First-principles data

Formula; Symmetry; Case; Theory; Remark; Result
C6Cl2Sb2S4; P2_1/c; -; r2SCAN+D3(BJ); -; volume 22.5 A^3/atom
SnB2VO6; R-3; under uniaxial strain of -2.4% in the [0001] direction; LDA+U; -; net magnetic moment μ 0.10 Bohr magnetons per atom
NiPd2Fe; P4/mmm; -1% isotropic strain within the (001) plane; MACE-MPA-0 (machine-learned potential); -; "strain-induced change in total energy 1.655 meV atom⁻¹; average in-plane stress (σxx + σyy)/2 (tensile > 0) -2.030 GPa"
ordered InAs0.875Sb0.125; P-4m2; -; HSE; -; "calculated direct band gap 0.296 eV; harmonic average of the effective mass of holes over crystal directions 0.051 mₑ"
NaGaTe2; Cccm; -; WC; -; electron band mass 0.41 mₑ
V3As2; P4/m; -; r²SCAN; doubtful; calculated band-gap energy 0.00 eV
Nb12InAl3; Pmmm; +0.75% uniaxial strain along [010]; r²SCAN; -; "maximum first-shell Nb–neighbour separation r_max 3.258 Å; mean strain normal to the load axis -0.219 %"
Mg2CuAl; P6_3/mmc; -; SevenNet-l3i5 (machine-learned potential); -; lowest optical phonon frequency at Γ (imaginary shown as negative) 85.55 cm⁻¹
Ga2AlP3; Cm; pressure: 1 GPa; r²SCAN; -; "maximum first-shell P–neighbour separation r_max 2.367 Å; (V − V0)/V0 -1.089 %"
Mg3Au4Ga; P4/mmm; -; LDA; -; calculated band-gap energy 0.00 eV
NiWSe4; P2/c; under uniaxial strain of -1.5% in the [100] direction; HISS; -; calculated band-gap energy 0.00 eV
elpasolite Cs2KCrF6; -; -; HSE; -; "ν_VRH 0.283; polycrystalline longitudinal sound velocity 3.770 km/s; transverse wave speed cT in a polycrystalline solid 2.075 km/s; θD^el 259.5 K"